First-principles data

A sheet of BiSbTe3 (space group R3m) (2 layers) was studied in r2SCAN+rVV10 (remark: doubtful), where its electron affinity equals 4.26 eV.
A freestanding sheet of In₂TeSe (space group R3m) (1-layer) was studied in r2SCAN+D4 (remark: doubtful), where its electron affinity equals 4.03 eV.
A freestanding sheet of HfSSe (space group P3m1) (5-layer slab) was studied in PBE+D3(BJ), where its electron affinity equals 5.10 eV.
Within GGA-PBEsol, the (11-20) surface of K4ZnPAs (space group R3m) (5.6 Å film) is found to have an electron affinity of 1.51 eV.
Within vdW-DF-cx, the (010) surface of CdSb (space group Pbca) (t_film = 12.2 Å) is found to have an electron affinity of 4.08 eV.
Within DFT-LDA, the (100) surface of GeSi₅ (space group I4̄m2) (H-terminated 7.8 Å slab) is found to have an electron affinity of 3.63 eV.
The (11-20) surface of In2GaAs3 (space group P3m1) (6.3 Å film) was studied in PBE+D3, where its electron affinity equals 4.47 eV.
The (11-20) surface of CuPt-ordered Ga2PAs (space group R3m) (3.9 Å film) was studied in PBEsol+D3, where its electron affinity equals 3.78 eV.
The (112̄0) surface of CdZnSe₂ (space group R3m) (t_film = 8.3 Å) was studied in WC, where its electron affinity equals 4.17 eV.
The (112̄0) surface of Al₂CTe (space group R3m) (t_film = 3.6 Å) was studied in HSE06 hybrid DFT, where its electron affinity equals 3.25 eV.
A freestanding sheet of ScBiSb₂Se₃Te₃ (space group Pm) (2-layer slab) was studied in r2SCAN+rVV10 (remark: doubtful), where its electron affinity equals 5.37 eV.
Within GGA-PBE, the (100) surface of HfO2 (space group Pca21) (5.3 Å film) is found to have an electron affinity of 3.13 eV. In the lab, HfO2 (phase not stated) shows an electron affinity of 2.7 eV.
The (001) surface of galena (PbS) (space group Fm-3m) (14.8 Å film) was studied in WC, where its electron affinity equals 3.51 eV. Measurements on PbS (Fm-3m) find an electron affinity of 4.6 eV (300 K).
Within optB88-vdW, a freestanding sheet of monoclinic GaTe (1-layer) is found to have an electron affinity of 3.36 eV.
A neutral Bi-on-Sb antisite defect in a sheet of Bi₄Sb₂Te₉ (cell size N_atoms = 30) was studied in HSE06@PBE, where its electron affinity equals 4.21 eV.
A (110) film of GaBi (about 9 Å thick) was studied in GGA-PBE, where its electron affinity equals 3.67 eV.
A freestanding sheet of SnGe₂S₃Se₃ (space group P31m) (3-layer slab) was studied in HSE06@PBE (remark: doubtful: the smearing may have much effect on the result), where its electron affinity equals 5.21 eV.
Within r2SCAN+D3(BJ), the (11-20) surface of Mg2SSe (space group P3m1) (6.2 Å film) is found to have an electron affinity of 2.83 eV.
Within GGA-PBE, the (100) surface of wurtzite-derived MgGeN₂ (t_film = 11.0 Å) is found to have an electron affinity of 3.43 eV.
Within GGA-PBEsol, the (100) surface of MgSiO3 (space group C2/m) (18.5 Å film) is found to have an electron affinity of 3.31 eV.
The (010) surface of Zn2SSe (space group Cm) (7.8 Å film) was studied in GGA-PBE, where its electron affinity equals 3.15 eV.
A freestanding sheet of SnPtS₂Se₂ (space group C2/m) (1-layer) was studied in HSE06@PBE, where its electron affinity equals 4.49 eV.
Within GGA-PBE, the (100) surface of CdZn₄S₅ (space group I4̄m2) (t_film = 5.9 Å) is found to have an electron affinity of 3.84 eV.
Within PW91, a freestanding sheet of PbBrCl is found to have an electron affinity of 4.31 eV.
Within GGA-PBE, the (110) surface of NaAlAsI (space group Fmmm) (5.9 Å film) is found to have an electron affinity of 3.73 eV.
A sheet of BN (space group P-6m2) (4 layers) was studied in DFT-LDA (remark: doubtful), where its electron affinity equals 1.98 eV. As measured, BN (cubic, F-43m) has an electron affinity of -0.3 eV.
Within r2SCAN+D3(BJ), a freestanding sheet of Sb₄S₃Te₃ is found to have an electron affinity of 4.67 eV.
A (100) film of Ga2Al3As5 (about 8 Å thick ({110} on the underlying cubic axes), with P for the outermost As) was studied in GGA-PBEsol, where its electron affinity equals 4.22 eV.
The (001) surface of SnGeO4 (space group I41/a) (10.7 Å film) was studied in HSE06@PBE, where its electron affinity equals 6.15 eV.
Within PBE+D3(BJ), the (110) surface of Ba₂AgSb (space group Fm3̄m) (t_film = 14.8 Å) is found to have an electron affinity of 2.15 eV.
A freestanding sheet of Si₃H (H → Br in the outermost H layer) was studied in GGA-PBEsol, where its electron affinity equals 4.52 eV.
Within DFT-LDA, the (112̄0) surface of CdHgSSe (space group P3m1) (t_film = 6.3 Å) is found to have an electron affinity of 4.52 eV.